DFT results

DFT (LDA) predicts that Si replacing Cu in CuCaO2 (space group P4/mmm) (on 1 of 8 sublattice sites) has a DOS within ~0.4 eV of EF of 0.237 states/eV per atom. DFT-PBEsol predicts that the (010) facet of GaY6Te5 (space group C2/m) (19.2 Å thick) has a work function of 3.07 eV. Experimentally, Pb (phase not stated) has a density of 11.35 g/cm³ (293 K, compressed). DFT-r2SCAN gives Pb (space group I41/amd) an a-axis length of 6.238 angstrom, a unit cell dimension c of 3.307 angstrom, a density ρ of 10.69 g/cm3, a nearest-neighbor distance averaged over all atoms of 3.227 angstrom and an average distance from Pb to its 6 nearest neighbors of 3.254 angstrom. BLYP gives GaAlPt6 (space group I-42m) a DOS within ~0.4 eV of EF of 0.536 states/eV per atom. HSEsol+SOC predicts that LaGeI (space group P-3m1) has a computed electronic band gap of 0.00 eV. DFT-PBEsol predicts that Au substituting for Pt (11-fold site) in MnPt5P (space group P4/mmm) (1 in 20) has a DOS within ~0.4 eV of EF of 0.403 states/eV per atom, a spin polarization P close to the Fermi level of 35.50 % and a largest local magnetic moment (spin contribution) of 3.979 μ_B. DFT-PBEsol gives a neutral Sb-site vacancy (8-fold site) in LaMgSb2 (space group P4/nmm) (supercell of 64 atoms) a DOS within ~0.4 eV of EF of 0.496 states/eV per atom. DFT-PBEsol predicts that the (100) surface of GdZnAsO (space group P4/nmm) (5.9 Å film) has an ionization energy of 3.53 eV. PET-OMat-S (machine-learned potential) predicts that Ga2Ni4La2Ca (space group C2/m) has a Voigt–Reuss–Hill shear modulus of 23.22 GPa, a Hill-averaged Young's modulus of 63.13 GPa, a Poisson's ratio (Hill) of 0.359, a longitudinal sound speed in the polycrystalline material of 4.021 km s⁻¹, a transverse elastic wave velocity in the polycrystal of 1.884 km s⁻¹ and a Debye temperature ΘD from the average sound velocity of 234.5 K. DFT-HSE06 gives the (10-10) surface of Co2Ni2Cu (space group P-3m1) (8.5 Å film) a magnetic moment per atom of 1.08 μ_B/atom. DFT-r2SCAN predicts that a neutral N-site vacancy (3-fold site) in Hf3N2O3 (space group Cmc21) (supercell of 32 atoms) has a total spin magnetic moment of the cell of 1 μ_B and a largest local magnetic moment (spin contribution) of 0.081 μ_B. DFT-r2SCAN predicts that Re substituting for Ni in L12 Ni3Ge (space group Pm-3m) (1 in 24) has an energy of substitution of 1.72 eV. HISS gives the (110) facet of La4CaTe5 (space group I4/mmm) (12.7 Å thick) (remark: doubtful: it includes the strain energy of another functional's geometry) a surface energy of 0.39 J m-2. rVV10 predicts that a neutral Sn-site vacancy (site 4 of 4) in Sn8GeSi7 (space group P-4) (supercell size: 32 atoms, reference: pure elements) (remark: doubtful: it includes the strain energy of another functional's geometry) has a defect formation energy of 0.63 eV. DFT-r2SCAN gives a (11-20) thin film of HgAsP (around 9 Å in thickness, indices relative to the ordered structure's axes, outermost P exchanged for N) an electron affinity χ of 4.50 eV. DFT-HSE06 gives the (001) facet of NiZrSi (space group P4/nmm) (12.7 Å thick) a DOS within ~0.2 eV of EF of 0.275 states/eV per atom. r²SCAN+rVV10 gives the (10-10) facet of Y3AsS2 (space group P-3m1) (6.8 Å thick) (remark: doubtful) a work function of 3.56 eV. HSEsol+SOC predicts that the (010) surface of LuYO4 (space group Cm) (3.6 Å film) has a computed Eg^dir of 4.146 eV. HSEsol gives the (100) facet of orthorhombic Pt3Si (5.5 Å thick) a computed electronic band gap of 0.00 eV. DFT-PBEsol predicts that the (010) facet of MnTiSb (space group Pnma) (3.8 Å thick) (remark: doubtful) has a work function of 4.24 eV. DFT-r2SCAN predicts that Se replacing Br in Zn2RbBO3Br2 (space group R32) (on 1 of 8 sublattice sites) has an energy of substitution of 2.81 eV. DFT (LDA) gives the (110) facet of Pt5Co (space group P4/mmm) (7.7 Å thick) (remark: doubtful: it includes the strain energy of another functional's geometry) a surface energy of 2.75 J m-2. rev-vdW-DF2 gives Ni replacing In in φ-In2Ag (space group I4/mcm) (on 1 of 16 sublattice sites) a DOS within ~0.4 eV of EF of 0.410 states/eV per atom. DFT-PBEsol predicts that Hf2VN3 (space group P-3m1) (remark: doubtful) has a bulk modulus K of 287 GPa.